DFT results

monoclinic Fe₂Cr₄O₁₅(201̄) (space group C2, no. 5); r2SCAN+U+rVV10; surface energy σ: 0.39 J/m²
triclinic Y₆Mg₃O₂N₂Se₆F₂(1̄11) (space group P1̄, no. 2); r2SCAN+rVV10; surface energy σ: 0.84 J/m²
orthorhombic ErRh₃Be₂(031) (space group Imma, no. 74); GGA-PBEsol; surface energy σ: 2.13 J/m²
monoclinic Cs₂PbS₃(010) (space group C2/m, no. 12); r²SCAN; surface energy σ: 0.13 J/m²
hexagonal Cd(SH)Br(112̄0) (space group P6₃mc, no. 186); r2SCAN+rVV10; surface energy σ: 0.31 J/m²
orthorhombic FeCo₂Si₃(001) (space group Pnma, no. 62); r²SCAN; surface energy σ: 2.45 J/m²
tetragonal Y₂BiO(001) (space group P4/nmm, no. 129); r²SCAN; surface energy σ: 0.65 J/m²
trigonal IrPt₃Sb₄(112̄0) (space group P3̄m1, no. 164); r²SCAN; surface energy σ: 0.80 J/m²
Bi3VO7 (space group P-1), (001) surface; r²SCAN; surface energy σ: 0.33 J/m²
alpha-SnS (space group Pnma), (301) surface; r2SCAN+rVV10; surface energy σ: 0.33 J/m²
MgAl2SnN4 (space group Pmn21), (110) surface; r²SCAN; surface energy σ: 1.90 J/m²
Ca2SnS4 (space group Pnma), (112) surface; r2SCAN+rVV10; surface energy σ: 0.65 J/m²
orthorhombic Cu(NO₃)₂(010) (space group Cmc2₁, no. 36); r2SCAN+U; surface energy σ: 0.08 J/m²
tetragonal Li₂MgSnSe₄(001) (space group I4̄2m, no. 121); r2SCAN+rVV10 (remark: may be polar); surface energy σ: 1.05 J/m²
monoclinic YBiO₄(111̄) (space group P2/c, no. 13); r²SCAN; surface energy σ: 0.88 J/m²
Hf2Ta4Rh5Ir2Sb7 (space group P1), (100) surface; r²SCAN (remark: may be polar); surface energy σ: 1.80 J/m²